First-principles data

crystal & symmetry & functional & result \\
\hline
HfNbC2 & P4/mmm & PBE & average DOS within approximately ±0.2 eV of the Fermi level 0.304 states/eV per atom; Fermi-surface average of v$_{F}$ 6.931 10⁵ m/s; arithmetic mean of the Voigt and Reuss shear moduli 200.7 GPa; polycrystalline Young's modulus (Hill) 481.5 GPa; single-crystal elastic constant C11 519.2 GPa; single-crystal elastic constant C12 165.5 GPa \\
Cd$_{2}$Sn$_{2}$S$_{3}$Te & Pmmm & BLYP & average DOS within approximately ±0.2 eV of the Fermi level 0.194 states/eV per atom \\
Au$_{2}$AgSn & P$\bar{6}$m2 & LDA & average DOS within approximately ±0.2 eV of the Fermi level 0.308 states/eV per atom; Fermi-surface average of v$_{F}$ 11.35 10⁵ m/s \\
costibite CoSbS & Pmn2$_{1}$ & PBEsol & average DOS within approximately ±0.2 eV of the Fermi level 0.172 states/eV per atom \\